LDA + Kubo-Greenwood on PBEsol geometries run on PdAl (P2₁3, #198), palladium atoms randomly occupying aluminum lattice sites, 6.2 per 100 lattice sites, or 12% of the Al sites, atoms at rest, averaged over directions (remark: not checked against measurements) finished: residual resistivity ρ_0 = 55.2 micro-ohm cm, specific residual resistivity of the defects ρ_0/c = 8.8 μΩ cm per % of sites
r²SCAN + Kubo-Greenwood on PBEsol geometries run on Al₅W (P6₃22, #182), tungsten atoms randomly occupying aluminum lattice sites, 6.2 per 100 lattice sites, or 8% of the Al sites, atoms at rest, averaged over directions (remark: not checked against measurements) finished: residual resistivity ρ_0 = 241 micro-ohm cm, specific residual resistivity of the defects ρ_0/c = 39 μΩ cm per % of sites